Simulation summary

Within HSE06 ΔSCF on r2SCAN geometries, a pair made of an oxygen substitutional on nitrogen and a boron vacancy in h-BN (at the measured lattice, charge -2, atom: O with 2 B at 1.37 Å, part of the defect) (remark: such values missed their lab check) is found to have an O 1s XPS chemical shift vs. O on the N site (q = +1) of -5.49 eV. A C atom (bonded to 2 O and C) of intact adsorbed acetic acid on hydroxylated (1̄11) surface of monoclinic ZrO₂ with 4.5 bridging OH groups per nm² (coverage 0.75 per nm²) was studied in PBEsol ΔSCF on r2SCAN+rVV10 geometries (remark: its lab check passed, but had no case like this; at best metastable, as a reacted form is lower; a bond of the surface opens; less sure, as electrons probably drifted into a level that the hole pulls down), where its C 1s core ionization energy (relative to the vacuum level of the surface with no adsorbate, calibrated using one experimental peak) equals 293.59 eV.